[HSEsol] HgZn5S3Se3 [Pm, no. 6], neutral S on the Se site (site 3 of 3), 24-atom supercell: calculated largest gap near EF = 1.994 eV, calculated E_LUMO − E_HOMO = 1.994 eV
[HSE] alpha-BaZrP2O8 [C2/m, no. 12], neutral O vacancy (site 1 of 3), 36-atom supercell: calculated largest gap near EF = 4.604 eV, calculated E_LUMO − E_HOMO = 4.604 eV
[HSE] GeBi2Te4 [R-3m, no. 166], Bi-site Ca, doped with 25% calcium: calculated largest gap near EF = 0.811 eV, calculated E_LUMO − E_HOMO = 0.000 eV; vs measured: undoped GeBi2Te4 (R-3m): band gap 0.2 eV (0 K)
[DD-PBE0] bismuth tetratitanate [C2/m, no. 12]: calculated largest gap near EF = 3.501 eV, calculated E_LUMO − E_HOMO = 3.501 eV; vs measured: Bi2Ti4O11 (monoclinic, C2/c): optical gap 3.24 eV (powder, UV-Vis diffuse reflectance)